First-principles data

Compound	Case	Functional	Remark	Result
HF/H₃PO₄-mediated aqueous cleavage of the Si-O bond, borosilicate glass cluster model Si(OH)₃-OB(OH)₂	reactants plus 3 explicit H2O, preformed etchant complex conc. 1 M, associative mechanism	PBE0-D3(BJ)/SMD//B3LYP-D4	this method missed its lab check; the change with temperature is unreliable	per-bond log10 TST rate (rate in s⁻¹) for 1 M preassociated etchant at T = 80 °C 1.7; per-bond log10 TST rate (rate in s⁻¹) for 1 M preassociated etchant at T = 160 °C 1.8
Ge–H bond-breaking reaction of GeH(SiH₃)₂–H, a cluster model for SiGe, with NH₂O⁻(aq)	3 additional explicit water molecules, 1 M etchant, direct pathway without adduct formation	r2SCAN-D4/SMD//B3LYP-D4	this method missed its lab check; the change with temperature is unreliable; ωB97M-V's barriers for Ge and SiGe are far above those from measured etch rates	per-bond log10 TST rate (rate in s⁻¹) for 1 M etchant at T = 80 °C -5.2
the aqueous cleavage of the Si-Ge bond of Si(GeH3)(OH)2-GeH3 (a cluster model of SiGe) by HF	1 further explicit water, etchant at 1 mol/L, associative path	PBE0-D3(BJ)/SMD//B3LYP-D4	this method missed its lab check; the change with temperature is unreliable; ωB97M-V's barriers for Ge and SiGe are far above those from measured etch rates	per-bond log10 TST rate (rate in s⁻¹) for 1 M etchant at T = 80 °C -0.8
aqueous HF/H₃O⁺ cleavage of the Si-H bond in Si(OH)₃-H	reactants plus 3 explicit H2O, preformed etchant complex conc. 1 M, associative mechanism	LC-ωPBE-D3(BJ)/SMD//B3LYP-D4	this method missed its lab check; the change with temperature is unreliable	per-bond log10 TST rate (rate in s⁻¹) for 1 M preassociated etchant at T = 80 °C -0.2
Si–O bond cleavage in Si(OSiH₃)(OH)₂-OSiH₃ (a cluster model of SiO₂) by H₃PO₄ in aqueous solution	without additional explicit water molecules, etchant 1 mol L⁻¹, associative route	PBE0-D3(BJ)/SMD//B3LYP-D4	this method missed its lab check; the change with temperature is unreliable	per-bond log10 TST rate (rate in s⁻¹) for 1 M etchant at T = 80 °C 0.1; per-bond log10 TST rate (rate in s⁻¹) for 1 M etchant at T = 160 °C 0.5
the aqueous cleavage of the Si-O bond of Si(OH)2F-OH by F⁻ with NH4⁺	3 further explicit waters, etchant at 1 mol/L, its parts already together, associative path	r2SCAN-D4/SMD//B3LYP-D4	this method missed its lab check; the change with temperature is unreliable	per-bond log10 TST rate (rate in s⁻¹) for 1 M preassociated etchant at T = 80 °C 5.2
the aqueous cleavage of the Si-O bond of Si(SiH3)3-OH (a cluster model of silicon) by OH⁻	3 further explicit waters, etchant at 1 mol/L, associative path	PBE0-D3(BJ)/SMD//B3LYP-D4	this method missed its lab check; the change with temperature is unreliable	per-bond log10 TST rate (rate in s⁻¹) for 1 M etchant at T = 80 °C 3.5
wet-etch reaction in which aqueous OH⁻ breaks the Si-Si bond of silicon modeled as a SiH(SiH₃)₂-SiH₃ cluster	1 further explicit water, etchant at 1 mol/L, associative path	ωB97M-V/C-PCM//B3LYP-D4	this method missed its lab check; the change with temperature is unreliable; with so few waters the barrier may be far off	per-bond log10 TST rate (rate in s⁻¹) for 1 M etchant at T = 80 °C 7.0
aqueous cleavage of the B-O bond of BF2-OSi(OH)3 (a cluster model of borosilicate glass) by HO2⁻ (keeping its O-O bond)	extra explicit waters: 3, etchant: 1 M, mechanism: associative	PBE0-D3(BJ)/SMD//B3LYP-D4	this method missed its lab check; the change with temperature is unreliable; rough, as its top isn't a saddle	per-bond log10 TST rate (rate in s⁻¹) for 1 M etchant at T = 80 °C -2.9
combined attack of HF and H₃O⁺ in water that cleaves the Sn–N bond of the oxidized tin nitride surface model Sn(OH)₃-NHSn(OH)₃	via initial addition of the incoming ligand to the metal, 1 M etchant as a preformed complex, 3 added explicit waters	r2SCAN-D4/SMD//B3LYP-D4	this method missed its lab check; the metal has fewer neighbors than in many solids, so may react far more easily than its film; the metal may hold too few waters; ωB97M-V's barriers on metals are below measured ones; forms with a further bridge, which can be much lower, were left out	per-bond log10 TST rate (rate in s⁻¹) for 1 M preassociated etchant at T = 25 °C -1.1
Ge-Si bond breaking by acid hydrolysis (H₃O⁺, aqueous) in the GeH₂(OH)-SiH₃ cluster model of SiGe	3 additional explicit water molecules, 1 M etchant, direct pathway without adduct formation	LC-ωPBE-D3(BJ)/SMD//B3LYP-D4	this method missed its lab check; the change with temperature is unreliable; probably too high, as the hydronium must stay beside the bond; ωB97M-V's barriers for Ge and SiGe are far above those from measured etch rates	per-bond log10 TST rate (rate in s⁻¹) for 1 M etchant at T = 80 °C -19.8; per-bond log10 TST rate (rate in s⁻¹) for 1 M etchant at T = 160 °C -15.6
neutral aqueous hydrolysis of Si(OH)₃–OSi(OSiH₃)₃ (a cluster mimicking SiO₂) at the Si–O bond	in neat water with 3 additional explicit waters, associative route	LC-ωPBE-D3(BJ)/SMD//B3LYP-D4	this method missed its lab check; the change with temperature is unreliable	base-10 logarithm of the per-bond Eyring rate (s⁻¹) in neat water at 80 °C -0.3; base-10 logarithm of the per-bond Eyring rate (s⁻¹) in neat water at 160 °C 0.2
aqueous oxidation of the Si-Si bond of SiH(OSiH3)2-SiH3 (a cluster model of silicon's native oxide) by H2SO5	extra explicit H2O: 3, etchant: 1 M and preassociated, oxidation: single-step	r2SCAN-D4/SMD//B3LYP-D4	this method missed its lab check; the change with temperature is unreliable	per-bond log10 TST rate (rate in s⁻¹) for 1 M preassociated etchant at T = 80 °C -0.9; per-bond log10 TST rate (rate in s⁻¹) for 1 M preassociated etchant at T = 130 °C -0.4
aqueous-phase scission of the silicon–oxygen bond in SiF₃-OSi(OH)₃ (a molecular model for SiO₂) by the F⁻ ion	1 further explicit water, etchant at 1 mol/L, associative path	DLPNO-CCSD(T)/CBS//B3LYP-D4 plus ωB97M-V/SMD solvation	this method missed its lab check; the change with temperature is unreliable; with so few waters the barrier may be far off	per-bond log10 TST rate (rate in s⁻¹) for 1 M etchant at T = 80 °C 0.6
the aqueous oxidation of the Ge-Si bond of GeH3-SiH3 (a cluster model of SiGe) by H2O2 with F⁻	3 further explicit waters, etchant at 1 mol/L, its parts already together, multistep oxidation	PBE0-D3(BJ)/SMD//B3LYP-D4	this method missed its lab check; the change with temperature is unreliable; ωB97M-V's barriers for Ge and SiGe are far above those from measured etch rates	per-bond log10 TST rate (rate in s⁻¹) for 1 M preassociated etchant at T = 80 °C -2.4
the aqueous cleavage of the Ge-O bond of Ge(OH)3-OSiH3 (a cluster model of SiGe's oxide) by acid hydrolysis with H3O⁺	no further explicit waters, etchant at 1 mol/L, associative path	ωB97M-V/C-PCM//B3LYP-D4	this method missed its lab check; the change with temperature is unreliable; with so few waters the barrier may be far off	per-bond log10 TST rate (rate in s⁻¹) for 1 M etchant at T = 80 °C 5.8; per-bond log10 TST rate (rate in s⁻¹) for 1 M etchant at T = 160 °C 5.8
aqueous oxidation of the Si-C bond in SiF₃-CH₂SiH₃, a cluster model of SiC or SiCO, by H₂SO₅	stepwise oxidation mechanism, with 3 additional explicit waters, etchant as a preformed complex at 1 M	PBE0-D3(BJ)/SMD//B3LYP-D4	this method missed its lab check; the change with temperature is unreliable; B3LYP-D4 and ωB97M-V disagree, so the saddle may be misplaced	per-bond log10 TST rate (rate in s⁻¹) for 1 M preassociated etchant at T = 80 °C -7.4; per-bond log10 TST rate (rate in s⁻¹) for 1 M preassociated etchant at T = 130 °C -6.1
HF₂⁻ attack on a Sn(OH)₃-OSn(OH)₃ cluster representing SnO₂ with Sn–O bond rupture in aqueous medium	extra explicit waters: 4, etchant: 1 M, path: new group binds to the metal first	r2SCAN-D4/SMD//B3LYP-D4	this method missed its lab check; the change with temperature is unreliable; the metal has fewer neighbors than in many solids, so may react far more easily than its film; the metal may hold too few waters; ωB97M-V's barriers on metals are below measured ones; forms with a further bridge, which can be much lower, were left out	per-bond log10 TST rate (rate in s⁻¹) for 1 M etchant at T = 80 °C 4.7
InCl₂(H₂O)-SbH₂ + Br₂ reaction in water (In–Sb bond oxidation, cluster model of InSb)	multistep oxidation in 1 M etchant with 3 extra explicit solvent waters	PBE0-D3(BJ)/SMD//B3LYP-D4	this method missed its lab check; the change with temperature is unreliable; rough, as its top isn't a saddle; the metal has fewer neighbors than in many solids, so may react far more easily than its film; the metal may hold too few waters; ωB97M-V's barriers on metals are below measured ones	per-bond log10 TST rate (rate in s⁻¹) for 1 M etchant at T = 80 °C 8.8
the aqueous cleavage of the Si-O bond of Si(OH)3-OH by F⁻	no further explicit waters, etchant at 1 mol/L, associative path	ωB97M-V/C-PCM//B3LYP-D4	this method missed its lab check; the change with temperature is unreliable; with so few waters the barrier may be far off	per-bond log10 TST rate (rate in s⁻¹) for 1 M etchant at T = 80 °C 4.0
Si-Si oxidation in SiH₂(OH)-SiH₃ (Si cluster model) by aqueous H₂O₂ + NH₃	stepwise oxidation mechanism, with 3 additional explicit waters, etchant as a preformed complex at 1 M	ωB97M-V/C-PCM//B3LYP-D4	this method missed its lab check; the change with temperature is unreliable	per-bond log10 TST rate (rate in s⁻¹) for 1 M preassociated etchant at T = 80 °C 3.2
Si–Ge bond cleavage in Si(GeH₃)(OH)F-GeH₃ (a cluster model of SiGe) by HF in aqueous solution	extra explicit waters: 3, etchant: 1 M, mechanism: associative	LC-ωPBE-D3(BJ)/SMD//B3LYP-D4	this method missed its lab check; the change with temperature is unreliable; ωB97M-V's barriers for Ge and SiGe are far above those from measured etch rates	per-bond log10 TST rate (rate in s⁻¹) for 1 M etchant at T = 80 °C -0.3
the aqueous oxidation of the Si-Ge bond of Si(GeH3)(OH)2-GeH3 (a cluster model of SiGe) by H2O2	2 further explicit waters, etchant at 1 mol/L, multistep oxidation	ωB97M-V/C-PCM//B3LYP-D4	this method missed its lab check; the change with temperature is unreliable; a lower path may exist; ωB97M-V's barriers for Ge and SiGe are far above those from measured etch rates	per-bond log10 TST rate (rate in s⁻¹) for 1 M etchant at T = 80 °C -3.6
Si–Si bond-breaking reaction of NH₄⁺/F⁻ with SiHF₂-SiH₃, a cluster model for silicon, in water	reactants plus 3 explicit H2O, preformed etchant complex conc. 1 M, associative mechanism	ωB97M-V/C-PCM//B3LYP-D4	this method missed its lab check; the change with temperature is unreliable	per-bond log10 TST rate (rate in s⁻¹) for 1 M preassociated etchant at T = 80 °C 1.5
hydrolytic Si-O bond cleavage in Si(SiH₃)₃-OH, representing silicon, by water in water	in neat water with 3 additional explicit waters, associative route	r2SCAN-D4/SMD//B3LYP-D4	this method missed its lab check; the change with temperature is unreliable	base-10 logarithm of the per-bond Eyring rate (s⁻¹) in neat water at 80 °C -2.0; base-10 logarithm of the per-bond Eyring rate (s⁻¹) in neat water at 160 °C -0.9
Ta–O bond cleavage in TaO(OH)₂-OTaO(OH)₂ (a cluster model of Ta₂O₅) by H₃PO₄ in aqueous solution	no added explicit water, 1 mol L⁻¹ etchant, pathway initiated by coordination of the incoming group at the metal	LC-ωPBE-D3(BJ)/SMD//B3LYP-D4	this method missed its lab check; the change with temperature is unreliable; the metal has fewer neighbors than in many solids, so may react far more easily than its film; the metal may hold too few waters; ωB97M-V's barriers on metals are below measured ones; forms with a further bridge, which can be much lower, were left out	per-bond log10 TST rate (rate in s⁻¹) for 1 M etchant at T = 80 °C 2.7; per-bond log10 TST rate (rate in s⁻¹) for 1 M etchant at T = 160 °C 4.3
oxidation of the Si–H bond in SiH₃-H by ClO⁻ in water	multistep oxidation in 1 M etchant with 3 extra explicit solvent waters	ωB97M-V/C-PCM//B3LYP-D4	this method missed its lab check; the change with temperature is unreliable; only the oxidant's O transfer was searched, and its Cl transfer may be much faster	per-bond log10 TST rate (rate in s⁻¹) for 1 M etchant at T = 80 °C -1.7
wet-etch step hydrolysing the Ge-H bond of GeH(SiH₃)₂-H (SiGe cluster model) with water and assisting H₃PO₄	3 additional explicit water molecules, 1 M etchant, direct pathway without adduct formation	r2SCAN-D4/SMD//B3LYP-D4	this method missed its lab check; the change with temperature is unreliable; ωB97M-V's barriers for Ge and SiGe are far above those from measured etch rates	per-bond log10 TST rate (rate in s⁻¹) for 1 M etchant at T = 80 °C -9.2; per-bond log10 TST rate (rate in s⁻¹) for 1 M etchant at T = 160 °C -6.9
Si–Si bond cleavage in the SiGe cluster model Si(OH)₃-Si(SiH₃)₂GeH₃ by OH⁻ in aqueous solution	extra explicit waters: 3, etchant: 1 M, mechanism: associative	ωB97M-V/C-PCM//B3LYP-D4	this method missed its lab check; the change with temperature is unreliable	per-bond log10 TST rate (rate in s⁻¹) for 1 M etchant at T = 80 °C 5.2
HF₂⁻/NH₄⁺ etching of the Si-H bond of the SiH₂(GeH₃)-H cluster (model for SiGe) in water	reactants plus 3 explicit H2O, preformed etchant complex conc. 1 M, associative mechanism	ωB97M-V/C-PCM//B3LYP-D4	this method missed its lab check; the change with temperature is unreliable	per-bond log10 TST rate (rate in s⁻¹) for 1 M preassociated etchant at T = 80 °C -0.3
neutral aqueous hydrolysis of Si(OSiH₃)(OH)₂–OSiH₃ (a cluster mimicking SiO₂) at the Si–O bond	in neat water with 4 additional explicit waters, associative route	PBE0-D3(BJ)/SMD//B3LYP-D4	this method missed its lab check; the change with temperature is unreliable	base-10 logarithm of the per-bond Eyring rate (s⁻¹) in neat water at 80 °C -0.2; base-10 logarithm of the per-bond Eyring rate (s⁻¹) in neat water at 160 °C 0.0
Si–Si bond cleavage in the SiGe cluster model SiF₃-Si(SiH₃)(GeH₃)₂ by OH⁻ in aqueous solution	extra explicit waters: 3, etchant: 1 M, mechanism: associative	ωB97M-V/C-PCM//B3LYP-D4	this method missed its lab check; the change with temperature is unreliable	per-bond log10 TST rate (rate in s⁻¹) for 1 M etchant at T = 80 °C 4.7